First-principles data

Crystal; Case; Theory; Remark; Al 2p XPS chemical shift relative to the defect-free host [eV]; Initial-state Al 2p binding-energy shift with respect to the pristine crystal [eV]; Core-hole screening component of the aluminum 2p XPS chemical shift vs. the defect-free crystal [eV]
α-Al2O3; v(O)–Ga(Al) pair, charge -2, atom: Al with 5 O at 1.87 to 2.11 Å and 1 Ga at 2.33 Å, 2.3 Å from the defect; r2SCAN ΔSCF; such values missed their lab check, which had only other elements; -2.64; -2.00; -0.64